Simulation summary

[BLYP] Ti2NbNi3Cu3Al3 in Imm2 (remark: doubtful: it includes the strain energy of another functional's geometry): formation energy referenced to the F-43m phases of TiNiCuAl and NbNiCuAl = -15.15 meV/atom